First-principles data

crystal  space group  case  theory  result
In5AsSb4  R-3m  (11-20) surface, 6.3 Å film  HSE12s  computed energy gap 0.0 eV
In5P3AsSb  Cm  neutral phosphorus vacancy (V_P) (site 2 of 3), 30-atom cell, μ_i = μ_i(pure element)  r2SCAN meta-GGA  E_f 2.6 eV